Computed values

1. A15 Nb3Al, (110) biaxial strain, ε = +1%: PBEsol (remark: doubtful) energy relative to the unstrained cell -1.542 meV/atom
2. Ag2Ni3P (space group R-3m): PET-OMat-S (machine-learned potential) formation energy -0.1 eV/atom
3. Cu5NiSn2 (space group Pmm2), +1.6% uniaxial strain along [010]: SevenNet-0 (machine-learned potential) volume 14 Å³/atom
4. ScInTe3 (space group P3m1): r2SCAN+D3(BJ) formation energy -0.7 eV/atom
5. vaterite CaCO3 (Ama2 model), (001) biaxial strain, ε = +2%: SCAN calculated smallest direct gap 5.510 eV
6. Ti4Al2CN (space group P-3m1), -1.2% biaxial strain in the (10-10) plane: revPBE density of states within about 0.2 eV of the Fermi level 0.442 states/eV per atom
7. NbAs (space group I41md), ε_biax = +3% in the (100) plane, all other strains zero: PBEsol mean distance to the nearest neighbour 2.653 Å, shortest distance from Nb to its first shell of neighbours 2.648 Å, longest distance from Nb to its first shell of neighbours 2.661 Å
8. Cu3NbTe2S2 (space group Cmm2): r2SCAN formation energy -0.5 eV/atom